First-principles data

We ran CCSD(T)//PBE0-D3(BJ) on the gas-phase reaction SeMe(OMe) → SeMe + OMe (remark: not checked against measurements) and found that its bond dissociation enthalpy at 298 K is 223.1 kJ/mol.

We ran PBE0-D3(BJ) on the gas-phase reaction AlMe2(OEt) → AlMe(OEt) + Me (remark: not checked against measurements) and found that its bond dissociation enthalpy at 298 K is 331.6 kJ/mol and its ΔrS(298 K, 1 bar) is 150 J/(mol K).

When the gas-phase reaction BH2(tBu) → BH2 + tBu is calculated with r²SCAN-D4//PBE0-D3(BJ) (remark: not checked against measurements), the bond dissociation enthalpy at 298 K is 364.7 kJ/mol.

When the gas-phase reaction Ni(dmae)2 → Ni(dmae) + dmae (dmae: 2-dimethylaminoethoxo) is calculated with r²SCAN-D4//PBE0-D3(BJ) (remark: not checked against measurements; a ground state's spin is unsure), the bond dissociation enthalpy at 298 K is 428.8 kJ/mol.

When the gas-phase reaction AlMe2F → AlMe2 + F is calculated with ωB97M(2)//PBE0-D3(BJ) (remark: not checked against measurements), the bond dissociation enthalpy at 298 K is 668.8 kJ/mol.

When the gas-phase reaction MnI → Mn + I is calculated with CCSD(T)//PBE0-D3(BJ), the bond dissociation enthalpy at 298 K is 209.5 kJ/mol.

When the gas-phase reaction Mo(CO)5(NMe3) → Mo(CO)4(NMe3) + CO is calculated with r²SCAN-D4//PBE0-D3(BJ) (remark: this method missed its lab check), the bond dissociation enthalpy at 298 K is 158.4 kJ/mol.

When the gas-phase reaction Si(allyl)Cl3 → SiCl3 + allyl is calculated with ωB97M(2)//PBE0-D3(BJ) (remark: not checked against measurements), the bond dissociation enthalpy at 298 K is 331.8 kJ/mol.

We ran CCSD(T)//PBE0-D3(BJ) on the gas-phase reaction Fe(CO)4(OH2) → Fe(CO)3(OH2) + CO (remark: a ground state's spin is unsure; a large T1 diagnostic; the program warned about an electronic state) and found that its bond dissociation enthalpy at 298 K is 121.7 kJ/mol.

When the gas-phase reaction FeF2 → FeF + F is calculated with ωB97M(2)//PBE0-D3(BJ) (remark: a ground state's spin is unsure), the bond dissociation enthalpy at 298 K is 551.3 kJ/mol.

We ran r²SCAN-D4//PBE0-D3(BJ) on the gas-phase reaction AlMe2Et → AlMeEt + Me (remark: not checked against measurements) and found that its bond dissociation enthalpy at 298 K is 319.3 kJ/mol.

When the gas-phase reaction Cr(CO)5(PH3) → Cr(CO)4(PH3) + CO is calculated with PBE0-D3(BJ) (remark: this method missed its lab check), the bond dissociation enthalpy at 298 K is 187.1 kJ/mol and the ΔrS(298 K, 1 bar) is 171 J/(mol K).

We ran CCSD(T)//PBE0-D3(BJ) on the gas-phase reaction BMe2(OSiH3) → BMe(OSiH3) + Me (remark: not checked against measurements) and found that its bond dissociation enthalpy at 298 K is 424.3 kJ/mol.

When the gas-phase reaction VCl3(NCO) → VCl3 + NCO is calculated with r²SCAN-D4//PBE0-D3(BJ) (remark: not checked against measurements), the bond dissociation enthalpy at 298 K is 341.1 kJ/mol.

When the gas-phase reaction Zn(NMe2)(OiPr) → Zn(OiPr) + NMe2 is calculated with r²SCAN-D4//PBE0-D3(BJ) (remark: not checked against measurements), the bond dissociation enthalpy at 298 K is 257.2 kJ/mol.

We ran CCSD(T)//PBE0-D3(BJ) on the gas-phase reaction MoO3 → MoO2 + O (remark: not checked against measurements; a large T1 diagnostic) and found that its bond dissociation enthalpy at 298 K is 571.8 kJ/mol.

When the gas-phase reaction BiBr → Bi + Br is calculated with ωB97M(2)//PBE0-D3(BJ) (remark: not checked against measurements; spin-orbit coupling is treated only roughly), the bond dissociation enthalpy at 298 K is 247.7 kJ/mol.

When the gas-phase reaction SnH3(OtBu) → SnH3 + OtBu is calculated with ωB97M-V//PBE0-D3(BJ) (remark: not checked against measurements), the bond dissociation enthalpy at 298 K is 324.0 kJ/mol, the reaction Gibbs energy, Δ_rG, at T = 298 K and p = 1 bar is 276 kJ/mol, the reaction Gibbs energy, Δ_rG, at T = 500 K and p = 1 bar is 241 kJ/mol and the reaction Gibbs energy, Δ_rG, at T = 700 K and p = 1 bar is 208 kJ/mol.

When the gas-phase reaction AsCl2(NMe2) → AsCl2 + NMe2 is calculated with r²SCAN-D4//PBE0-D3(BJ) (remark: not checked against measurements), the bond dissociation enthalpy at 298 K is 228.9 kJ/mol.

We ran CCSD(T)//PBE0-D3(BJ) on the gas-phase reaction SiF3(OMe) → SiF2(OMe) + F and found that its bond dissociation enthalpy at 298 K is 688.0 kJ/mol.

When the gas-phase reaction Si(nBu)F3 → SiF3 + nBu is calculated with PBE0-D3(BJ), the bond dissociation enthalpy at 298 K is 395.2 kJ/mol and the ΔrS(298 K, 1 bar) is 193 J/(mol K).

We ran ωB97M(2)//PBE0-D3(BJ) on the gas-phase reaction Co(OAc)2 → Co(OAc) + OAc (remark: not checked against measurements) and found that its bond dissociation enthalpy at 298 K is 467.1 kJ/mol.

We ran ωB97M-V//PBE0-D3(BJ) on the gas-phase reaction IrCp(vtms)(CO) → IrCp(CO) + SiMe3(vinyl) (vtms: vinyltrimethylsilane) (remark: not checked against measurements; a ground state's spin is unsure) and found that its bond dissociation enthalpy at 298 K is 253.2 kJ/mol, its reaction Gibbs energy, Δ_rG, at T = 298 K and p = 1 bar is 189 kJ/mol, its reaction Gibbs energy, Δ_rG, at T = 500 K and p = 1 bar is 143 kJ/mol and its reaction Gibbs energy, Δ_rG, at T = 700 K and p = 1 bar is 99 kJ/mol.

We ran CCSD(T)//PBE0-D3(BJ) on the gas-phase reaction MoCl → Mo + Cl and found that its bond dissociation enthalpy at 298 K is 360.3 kJ/mol.

We ran CCSD(T)//PBE0-D3(BJ) on the gas-phase reaction InMe(NH2)2 → In(NH2)2 + Me (remark: not checked against measurements) and found that its bond dissociation enthalpy at 298 K is 268.2 kJ/mol.

We ran ωB97M-V//PBE0-D3(BJ) on the gas-phase reaction Ti(MeCp)(NEtMe)3 → Ti(MeCp)(NEtMe)2 + NEtMe (remark: not checked against measurements) and found that its bond dissociation enthalpy at 298 K is 260.9 kJ/mol, its reaction Gibbs energy, Δ_rG, at T = 298 K and p = 1 bar is 194 kJ/mol, its reaction Gibbs energy, Δ_rG, at T = 500 K and p = 1 bar is 149 kJ/mol and its reaction Gibbs energy, Δ_rG, at T = 700 K and p = 1 bar is 105 kJ/mol.

We ran ωB97M-V//PBE0-D3(BJ) on the gas-phase reaction NBr2 → NBr + Br (remark: not checked against measurements) and found that its bond dissociation enthalpy at 298 K is 144.9 kJ/mol, its reaction Gibbs energy, Δ_rG, at T = 298 K and p = 1 bar is 110 kJ/mol, its reaction Gibbs energy, Δ_rG, at T = 500 K and p = 1 bar is 87 kJ/mol and its reaction Gibbs energy, Δ_rG, at T = 700 K and p = 1 bar is 63 kJ/mol.

When the gas-phase reaction GaMe2(OSiMe3) → GaMe2 + OSiMe3 is calculated with ωB97M(2)//PBE0-D3(BJ) (remark: not checked against measurements), the bond dissociation enthalpy at 298 K is 480.2 kJ/mol.

We ran ωB97M(2)//PBE0-D3(BJ) on the gas-phase reaction Fe(C5Me5)2 → Fe(C5Me5) + C5Me5 (remark: not checked against measurements; the functionals disagree widely; far from the other functionals) and found that its bond dissociation enthalpy at 298 K is 657.8 kJ/mol.

We ran ωB97M(2)//PBE0-D3(BJ) on the gas-phase reaction CuI2 → CuI + I (remark: spin-orbit coupling is treated only roughly) and found that its bond dissociation enthalpy at 298 K is 163.2 kJ/mol.

When the gas-phase reaction InH2(NEtMe) → InH2 + NEtMe is calculated with PBE0-D3(BJ) (remark: not checked against measurements), the bond dissociation enthalpy at 298 K is 251.2 kJ/mol and the ΔrS(298 K, 1 bar) is 178 J/(mol K).

When the gas-phase reaction SnCl4(NHMe2) → SnCl4 + HNMe2 is calculated with ωB97M(2)//PBE0-D3(BJ) (remark: not checked against measurements), the bond dissociation enthalpy at 298 K is 82.4 kJ/mol.